Calculated properties

HISS predicts that near-interfacial V_O in an amorphous Al₂O₃/SiO₂ bilayer, both layers amorphous (interface 2, depth 4.1 Å into a-Al₂O₃, 3 aluminum neighbors) (remark: one site in one model; a metastable level in HSE06; includes a wider rearrangement of the stack; the carrier is trapped on other atoms nearby; not converged with the cell's size; an unsure charge correction; a lower structure may be missing; the same calculation in HSE06 missed its lab check) has a transition level above valence band of amorphous Al2O3 (+2/+1) of 5.32 eV.